Simulation summary

Within GGA-PBEsol, Br diffusion along the Σ5(310)[001] STGB in fcc Rh (remark: the same calculation in r2SCAN missed its lab check) is found to have an energy of the segregated solute minus that at its most stable site in bulk Rh of -1.45 eV.
diffusion of Mg along the coincidence interface between Rh(111) and N-terminated TiN(111) (lattices matched 16:13 by surface cells, in-plane rotation 13.9°, TiN lattice strained to fit by -0.4% and -0.4%) was studied in r²SCAN (remark: this method missed its lab check; an idealized interface), where its energy of the segregated solute minus that at its most stable site in bulk Rh equals -1.13 eV.
Within GGA-PBEsol, bromine diffusion along the CSL heterointerface of Rh(111) and Al-terminated α-phase Al2O3(0001) (lattices matched 3:1 by surface cells, in-plane rotation 30°, Al2O3 lattice strained to fit by -2.2% and -2.2%) (remark: the same calculation in r2SCAN missed its lab check; an idealized interface; the cell's two interfaces act on each other across the thin layer) is found to have an energy of the segregated solute minus that at its most stable site in bulk Rh of -1.43 eV.